First-principles data

- CF4 adsorbed on Si0.5Ge0.5(100)-(2×1), with one Cl on each dimer atom, coverage 0.82 per nm², intact: r²SCAN+rVV10 (remark: one random arrangement of the alloy) nearest nonbonded approach of adsorbate F to surface Cl 3.21 angstrom, largest-magnitude change in C-F bond length on adsorption (signed) -0.001 angstrom
- molybdenum (110) (clean starting surface, added hydrogen coverage 4.8 nm⁻²), recoil ejection of Mo from the surface, kick along the outward normal to the Mo atom, which has 10 Mo-Mo and 2 Mo-H bonds to the surface and lies 1.10 Å below the highest atom, 0.84 nm² cell at 0 K, one trajectory after a recoil of 8.122 eV: r²SCAN molecular dynamics ΔE_pot at 13.99 fs 0.96 eV, ΔE_pot at 27.19 fs 2.17 eV, ΔE_pot at 42.59 fs 3.28 eV, ΔE_pot at 60.19 fs 4.49 eV, ΔE_pot at 79.99 fs 5.61 eV, ΔE_pot at 106.39 fs 6.53 eV
- clean GaP (110), reaction Zn (adatom) + Ga (top layer) → Zn (top layer) + Ga (adatom) (an adatom's exchange into the top layer), 1.25 nm² surface cell: r²SCAN+rVV10 zero-point energy correction to the activation energy -0.02 eV, ΔE_ZPE of the reaction -0.01 eV
- polar orthorhombic (Pca21) HfO2 with Ce on 25% of the cation sites, stress-free, one quasi-random Hf24Ce8O64 cell, uniform polarization reversal with the polar and spacer layers swapping roles: r²SCAN+rVV10 (remark: not checked against measurements) barrier height for polarization switching 32.9 meV per formula unit, energy offset of the reversed-polarization state from the starting state, without dopant migration 14.3 meV per formula unit, half the switched polarization along c 42.5 μC/cm²
- Si(111) with a monolayer of H (one on each outermost Si atom), etch step (*Si)GeH2(OH) → *SiH + GeH(OH)(g) (GeH(OH) leaving), 1.15 nm² surface cell: RPBE//r²SCAN+rVV10 (remark: r2SCAN+rVV10 missed its lab check on desorption) ΔEr (final state: separated products) 0.78 eV, desorption energy of the gas-phase product -0.19 eV
- single gas-phase pair of neutral Ar and Mn atoms, lowest-lying state found, measured from the free-atom dissociation limit: scalar-relativistic Hartree-Fock (remark: not checked against measurements) interaction potential at an internuclear distance of 1.8 Å 5.596 eV, interaction potential at an internuclear distance of 2 Å 3.139 eV, interaction potential at an internuclear distance of 2.2 Å 1.906 eV, interaction potential at an internuclear distance of 2.4 Å 1.236 eV, interaction potential at an internuclear distance of 2.6 Å 0.832 eV, interaction potential at an internuclear distance of 2.8 Å 0.567 eV
- gaseous [AlMe2Cl]2, name: chlorodimethylaluminium dimer: ωB97M-V//ωB97X-D3(BJ) carbon 2p content of the orbital vacated by vertical electron removal 70 %, chlorine 3p content of the orbital vacated by vertical electron removal 14 %, carbon 2s content of the orbital vacated by vertical electron removal 5 %, hydrogen 1s content of the orbital vacated by vertical electron removal 5 %, RMS radius of the orbital vacated by vertical ionization 2.9 angstrom
- gaseous Ir(CH3)F5: ωB97M-V//ωB97X-D3(BJ) spin multiplicity of the ground state 4
- gas-phase ion-pair formation e⁻ + dmbd → CH3C(CH2)C(CH)CH3⁺ (rearranged) + H⁻ + e⁻, parent molecule: 2,3-dimethyl-1,3-butadiene: CCSD(T)//ωB97X-D3(BJ) (remark: not checked against measurements) thermodynamic threshold energy at 0 K 10.36 eV
- the reaction SiCl2OH* → SiClOH* + Cl* on Mo/Si-terminated tetragonal MoSi2(110): r²SCAN+rVV10//rev-vdW-DF2 (remark: the same calculation in rev-vdW-DF2 missed its lab check; the saddle is mainly another motion than the bond's breaking) Ea from the adsorbed reactant 0.02 eV
- [Cd(SO₄)(H₂O)₅] in aqueous solution, octahedral, singlet, ligand bound by 1 sulfuryl O; ligand, in any protonation state: sulfate: B3LYP-D4/C-PCM with no outer waters bond length from Cd to the ligand's sulfuryl O 2.282 Å, length of the shortest Cd–OH₂ bond 2.343 angstrom, longest Cd–OH2 bond length 2.353 angstrom
- adsorbate-free Ru(0001), surface Ru atom (bonded to 9 Ru, and to Cl and Al of the adsorbate; level with the adsorbate-free surface's top heavy atom) beside reacted AlCl3 (split into AlCl2 (on Ru) and Cl (on Ru)), θ = 0.99 nm⁻²: r²SCAN+rVV10 (remark: other products may be lower) minimum Ru–Ru bond length 2.60 angstrom, largest bond length d(Ru–Ru) 2.76 angstrom, length of the Ru-Cl bond to the adsorbed species 2.49 angstrom, length of the Ru-Al bond to the adsorbed species 2.90 angstrom
- Os2Al3 in I4/mmm, Os on Al's site paired with one Al vacancy: GGA-PBEsol (remark: the same calculation in r2SCAN missed its lab check on diffusion in compounds; its lowest form is Os vacancy plus 2 × Os on Al's site; uses lower magnetic states in which it wasn't relaxed) Em in the basal plane 1.61 eV, activation energy for diffusion in the basal plane (formation + migration), stoichiometric crystal at 300 °C 4.49 eV, Esp − E_unrec (⊥ c), saddle point minus unreconstructed defect 0.92 eV
- amorphous Al₂O₃ with 7.2 OH groups/nm², C atom (bonded to 3 H and N; one of 3 alike) of intact adsorbed NMe3, θ = 0.90 nm⁻²: HSE06 ΔSCF on r²SCAN+rVV10 geometries (remark: one small patch, and a learned potential made the glass; the surface is metastable, as it has a lower form) C 1s BE (vs. E_vac of the adsorbate-free surface, one-point calibration to experiment) 291.23 eV
- BH₃ on amorphous HfO₂ with 6.7 OH/nm², molecularly adsorbed at 0.84 per nm²: RPBE-D3//r²SCAN+rVV10 (remark: not checked against measurements; one small patch, and a learned potential made the glass; counts from the monomer, though the vapour can be largely dimers) Ead (negative values indicate attraction to the surface) -1.60 eV
- amorphous In-Ga oxide (In:Ga = 3:1), In atom (bonded to 6 O; 3.63 Å from the defect) at an O vacancy (charge +2; the missing O was bonded to 2 In and 1 Ga; nearest metals In at 2.5 Å, In at 2.6 Å, Ga at 2.9 Å, Ga at 3.1 Å and In at 3.5 Å): r²SCAN (remark: such values missed their lab check, which had only other elements; a learned potential made the glass) ¹¹⁵In quadrupolar coupling constant C_Q 200 MHz, asymmetry parameter η of the electric field gradient tensor 0.58
- a-InGaZnO (In:Ga:Zn = 1:1:2), Zn atom (bonded to 3 O and 1 H; to 5 O without the defect; 1.67 Å from the defect) at an O vacancy holding one H (charge +1; as H on metal; the missing O was bonded to 1 Ga and 2 Zn; nearest metals Zn at 1.7 Å, Zn at 1.8 Å, Ga at 2.6 Å, Zn at 3.1 Å and Ga at 3.2 Å): HSE06 on r²SCAN geometries (remark: such values missed their lab check; a learned potential made the glass) nuclear quadrupole coupling constant C_Q of ⁶⁷Zn 16.0 MHz
- InGaZnO₄ (amorphous, quench rate = 270 K/ps), O atom (bonded to 3 In and 1 Zn; 2.43 Å from the defect) at an O vacancy holding two H (charge 0; as two H on metals; the missing O was bonded to 1 In, 1 Ga and 2 Zn; nearest metals Ga at 1.9 Å, Zn at 2.1 Å, Zn at 3.1 Å, In at 3.3 Å and In at 3.4 Å): r²SCAN (remark: not checked against measurements; a learned potential made the glass; includes a lasting rearrangement of the glass; with the core hole its sign may differ) initial-state O 1s core-level binding energy shift relative to the O average in the defect-free film 0.04 eV, initial-state O 1s core-level shift (CLS) from the same atom's binding energy in the pristine structure -0.17 eV
- the gas-phase ion-pair formation e⁻ + nPrCOOH → CH3CH2CH2CO2⁺ (as loosely held pieces) + H⁻ + e⁻, parent molecule: butyric acid: r²SCAN-D4//ωB97X-D3(BJ) (remark: not checked against measurements) thermodynamic threshold energy at 0 K 10.06 eV
- TS1 for H₃PO₄-assisted Si–N hydrolysis of Si(NHSiH₃)₂(NH₂)-NHSiH₃ (Si3N4 cluster model) in water, 3 further explicit waters, etchant at 1 mol/L, associative path; at this point: Si-O forms: B3LYP-D4/C-PCM silicon–nitrogen separation along the bond to the leaving group 1.712 angstrom, magnitude of the imaginary vibrational frequency 90 1/cm, Si-O distance (forming bond) 2.317 angstrom, angle between the forming bond and the leaving-group bond 86 deg
- amorphous Si3N4 with 4.3 NH2 and 4.3 NH per nm², reaction N-H* + MoO2Cl2 → N-MoO2Cl* + HCl at a full inhibitor layer of pinacolborane (bound by HBpin + H* → BC6H12O2* + H2; 1.7 per nm²), less one molecule per cell,, 1.16 nm² cell, gas at 10 Pa: transition-state theory on rev-vdW-DF2//r²SCAN+rVV10 (remark: not checked against measurements; its edge-sharing tetrahedra may be unusually reactive; one patch of a glass that a learned potential made; the slab has a lower form; with estimated vibrations) activation energy of the reaction from the adsorbed state, from the local Arrhenius slope at 400 °C 1.21 eV, log10 of the rate constant from the adsorbed state in s⁻¹ at 400 °C 4.2, log10 of the reverse rate constant in s⁻¹ at 400 °C 10.0, Arrhenius-form activation energy for release of the gaseous product from the surface at 400 °C 0.47 eV, log10 of the rate coefficient for desorption of the gaseous product in s⁻¹ at 400 °C 11.8, lg of the reactive collision probability at the surface at 400 °C -3.5
- dissociative electron ionisation of an isolated TiCl₃(NH₃) molecule giving neutral TiCl₂(NH₃), Cl⁺ and 2 outgoing electrons: PBE0-D3(BJ)//ωB97X-D3(BJ) (remark: not checked against measurements) thermodynamic threshold energy at 0 K 17.42 eV
- adsorbate-free cubic-phase TaN(100) with structural distortion, Si atom (in C3H10NSi; bonded to N and 3 C) of reacted SiMe3(NHSiMe3) (split into C3H10NSi (on Ta) and C3H9Si (on Ta)), θ = 0.65 nm⁻²: PBEsol ΔSCF on r²SCAN+rVV10 geometries (remark: its lab check passed, but had no case like this; the thin slab distorts; the surface is metastable, as it has a lower form; the slab is probably too thin, so it may be 0.4 eV off; other products may be lower) Si 2p3/2 XPS peak position on a Fermi-referenced binding-energy scale calibrated with one measured line 100.99 eV
- reaction H2* + Cl* → HCl* + H* on Mo/N-terminated β-Mo2N(001): RPBE//rev-vdW-DF2 E_act vs. separately adsorbed reactants 1.57 eV